Simulation summary

Formula; Functional; Result
Fm-3m NdS(100) on I-43d Th3P4(100); r²SCAN+rVV10; "d_min (film–substrate) 2.87 angstrom; dipole-induced potential shift at the interface -0.82 eV"
LuMg(100) (Pm-3m) grown on BaTiO3(100) (P4mm); r²SCAN+rVV10; "d_min (film–substrate) 2.13 angstrom; dipole-induced potential shift at the interface -1.03 eV"
Mo2C(010) (Pbcn) grown on GaN(110) (F-43m); r²SCAN+rVV10; "d_min (film–substrate) 2.06 angstrom; dipole-induced potential shift at the interface -0.20 eV"
C2/m Ni3Sn4(001) on F-43m BAs(110); r²SCAN+rVV10; "d_min (film–substrate) 2.08 angstrom; dipole-induced potential shift at the interface -0.64 eV"
WSi2(101) (I4/mmm) grown on ZnGeP2(110) (I-42d); r²SCAN+rVV10; "d_min (film–substrate) 2.25 angstrom; dipole-induced potential shift at the interface 0.42 eV"
MnPt(101) (P4/mmm) grown on Ca5P3O12F(0001) (P63/m); r²SCAN+rVV10; "d_min (film–substrate) 2.13 angstrom; dipole-induced potential shift at the interface 1.73 eV"
C(0001) (P63/mmc) grown on GaP(110) (F-43m); r²SCAN+rVV10; "d_min (film–substrate) 3.38 angstrom; dipole-induced potential shift at the interface -0.31 eV"
Fm-3m YH2(111) on Fm-3m ZrO2(111); r²SCAN+rVV10; "d_min (film–substrate) 2.20 angstrom; dipole-induced potential shift at the interface -0.56 eV"
C2/m CoGe(100) on F-43m InP(110); r²SCAN+rVV10; "d_min (film–substrate) 2.14 angstrom; dipole-induced potential shift at the interface 0.23 eV"
Ti3Al(20-21) (P63/mmc) grown on CdS(110) (F-43m); r²SCAN+rVV10; "d_min (film–substrate) 2.35 angstrom; dipole-induced potential shift at the interface -0.27 eV"
MoP(0001) (P-6m2) grown on SrBi2Ta2O9(110) (Cmc21); r²SCAN+rVV10; "d_min (film–substrate) 1.96 angstrom; dipole-induced potential shift at the interface -0.33 eV"
P6/mmm TaB2(0001) on I4mm Pb2ZrTiO6(100) [perovskite (110)]; r²SCAN+rVV10; d_min (film–substrate) 2.03 angstrom
MgAg(110) (Pm-3m) grown on GaP(110) (F-43m); r²SCAN+rVV10; "d_min (film–substrate) 2.57 angstrom; dipole-induced potential shift at the interface -0.61 eV"
V3Sb(100) (Pm-3n) grown on SnO2(100) (P42/mnm); r²SCAN+rVV10; "d_min (film–substrate) 1.79 angstrom; dipole-induced potential shift at the interface -2.47 eV"
TaN(10-11) (P-6m2) grown on Tl2BeF4(001) (Pnma); r²SCAN+rVV10; "d_min (film–substrate) 2.07 angstrom; dipole-induced potential shift at the interface 0.95 eV"
I-43d Cu15Si4(110) on Fm-3m Na2S(110); r²SCAN+rVV10; "d_min (film–substrate) 2.28 angstrom; dipole-induced potential shift at the interface 1.90 eV"